Calculated properties

Within transition-state theory on r2SCAN+rVV10, one Mn adatom at the A step of Ir(111), the step with a square microfacet (remark: this method missed its lab check on barriers; only a scale, as the barrier is under 3 kT) is found to have a per-path rate constant for adatom hopping on the terrace at 400 °C of 1.3e+11 s⁻¹. MgZnO₂:W (space group Pmc2₁) with W substituting 12.5% of Zn, [W_Zn] = 2.6×10²¹ cm⁻³ (ordered alloy, periodic array of neutral dopants, at the undoped r2SCAN lattice, site symmetry m) was studied in r2SCAN meta-GGA (remark: not checked against measurements; the host is distorted throughout the cell; another form is close in energy, and other methods may prefer it), where its mean linear strain ε_lin if the fixed-cell constraint were released equals 0.654 %, its fractional change in lattice parameter a upon cell relaxation equals 0.809 %, its linear strain along b after variable-cell relaxation equals -0.202 %, its lattice strain parallel to c on releasing the cell constraint equals 1.354 %, its ratio of linear lattice strain to dopant concentration, ε/N equals 2.47 Å3 and its calculated bandgap shift caused solely by the dopants' lattice strain equals -0.063 eV.